First-principles data

## cubic PoCl2 (Fm-3m)
DFT (PBEsol) results
D(E) averaged from about 0.2 eV below to about 0.2 eV above E_F: 1.013 states/eV per atom
Fermi velocity averaged over the Fermi surface: 4.728 10⁵ m/s
total-energy difference E − E_P4/mmm: 196.6 meV atom⁻¹

## tetragonal V2CoNi3 (P4/mmm)
DFT (PBEsol) results
elastic stiffness c12: 78.82 GPa
elastic stiffness c13: 176.6 GPa
elastic stiffness c33: 347.9 GPa
elastic stiffness c44: 150.4 GPa
ν (Hill average): 0.309
longitudinal acoustic velocity (polycrystalline average): 6.556 km/s

## trigonal Ta2CuCS2 (P3m1)
DFT-LDA results
theoretical bandgap: 0.0 eV

## HfCo2Sn (P42/mmc), spins alternating (100) planes
r2SCAN meta-GGA results
remark: doubtful: it includes the strain energy of another functional's geometry
energy relative to the ferromagnetically initialized state: 112.5 meV per Co atom